Q: What does RPA@r2SCAN give for SiSSe (space group Ima2)?
A: The formation enthalpy is -0.68 eV per atom.

Q: What does OFR2 give for Ti3NbSi2 (space group Cmcm) (remark: doubtful: it includes the strain energy of another functional's geometry)?
A: The formation enthalpy is -0.68 eV per atom.

Task: estimate the r2SCAN result for Ti2Ir2Co2CdGa (space group P-4m2) (remark: doubtful: the run may have ended in a false, metastable or unconverged electronic or spin state).
Answer: formation enthalpy -0.45 eV per atom

Task: estimate the RPA@PBEsol result for Ta2WFe (space group P4/mmm) (spins ferromagnetic) (remark: doubtful: it includes the strain energy of another functional's geometry).
Answer: formation enthalpy -0.10 eV per atom

Q: What does LAK give for BaCaIr3Rh (space group R-3m) (remark: doubtful: it includes the strain energy of another functional's geometry)?
A: The formation enthalpy is -0.29 eV per atom.

Q: What does r2SCAN give for NbSi3C4 (space group R3m)?
A: The formation enthalpy is -0.14 eV per atom.

Q: What does mBEEF give for In3PSb2 (space group Cm) (remark: doubtful: it includes the strain energy of another functional's geometry)?
A: The formation enthalpy is 0.05 eV per atom.

Q: What does PET-MAD-S 1.6 (machine-learned potential) give for Y2AuIr (space group Fm-3m)?
A: The formation enthalpy is -0.88 eV per atom.

Q: What does PET-OMat-S (machine-learned potential) give for B4N2PBi (space group Cm)?
A: The formation enthalpy is 0.07 eV per atom.

Q: What does LDA give for MgGe2 (space group R-3m)?
A: The formation enthalpy is -0.06 eV per atom.

Task: estimate the r2SCAN+rVV10 result for Ge2Se3 (space group R-3) (remark: doubtful: it includes the strain energy of another functional's geometry).
Answer: formation enthalpy -0.07 eV per atom

Task: estimate the MACE-MPA-0 (machine-learned potential) result for NbCo2Cu (space group I4/mmm).
Answer: formation enthalpy -0.04 eV per atom

Task: estimate the SCAN+rVV10 result for Ge2TeSe (space group P4/mmm).
Answer: formation enthalpy -0.08 eV per atom

Task: estimate the PBEsol result for Zn3Hg2S4Se (space group I-4m2).
Answer: formation enthalpy -0.53 eV per atom

Task: estimate the r2SCAN result for Ag2CoGeSe4 (space group Pmn2_1) (remark: not the ground state).
Answer: formation enthalpy -0.25 eV per atom

Task: estimate the PBEsol result for PdGeS (space group Pca2_1).
Answer: formation enthalpy -0.53 eV per atom

Task: estimate the HSE06 result for Pd5AuBi (space group P4/mmm) (remark: doubtful: it includes the strain energy of another functional's geometry).
Answer: formation enthalpy -0.25 eV per atom

Q: What does HSE06 give for CoPtAgAl3 (space group I4/mmm) (remark: doubtful: it includes the strain energy of another functional's geometry)?
A: The formation enthalpy is -0.64 eV per atom.

Task: estimate the LDA result for NaAlS2 (space group R3m).
Answer: formation enthalpy -1.24 eV per atom

Q: What does PBEsol give for SrCu2Ga2 (space group P4/nmm)?
A: The formation enthalpy is -0.30 eV per atom.

Task: estimate the vdW-DF-cx result for ZnZrPd2 (space group P6_3/mmc).
Answer: formation enthalpy -0.64 eV per atom

Task: estimate the MACE-MPA-0 (machine-learned potential) result for VMo5Sn2 (space group P-4m2).
Answer: formation enthalpy 0.00 eV per atom

Task: estimate the PET-OMat-S (machine-learned potential) result for TiNb5Si3 (space group R3).
Answer: formation enthalpy -0.07 eV per atom

Task: estimate the OFR2 result for LaPt2GeSb (space group P4/nmm) (remark: doubtful: it includes the strain energy of another functional's geometry).
Answer: formation enthalpy -0.99 eV per atom

Q: What does TPSS give for PdCu5Sn2 (space group Pmm2) (remark: doubtful: it includes the strain energy of another functional's geometry)?
A: The formation enthalpy is -0.14 eV per atom.

Q: What does r2SCAN give for Fe2Ni12GaGe (space group I4/mmm) (remark: doubtful: it includes the strain energy of another functional's geometry)?
A: The formation enthalpy is -0.19 eV per atom.

Q: What does PBEsol give for La4Zn3Cu (space group Pmm2)?
A: The formation enthalpy is -0.20 eV per atom.

Q: What does HSE06 give for ScNbCo4 (space group F-43m) (remark: doubtful: it includes the strain energy of another functional's geometry)?
A: The formation enthalpy is 0.33 eV per atom.

Q: What does vdW-DF2 give for Sn5C2Si3 (space group Imm2)?
A: The formation enthalpy is 0.77 eV per atom.

Q: What does OFR2 give for Bi6O8S (space group R-3) (remark: doubtful: it includes the strain energy of another functional's geometry)?
A: The formation enthalpy is -1.15 eV per atom.

Q: What does mBEEF give for MgAu2SiSe4 (space group I-42m)?
A: The formation enthalpy is -0.41 eV per atom.

Q: What does OFR2 give for CoPtNi2Si5 (space group P3m1) (remark: doubtful: it includes the strain energy of another functional's geometry)?
A: The formation enthalpy is -0.38 eV per atom.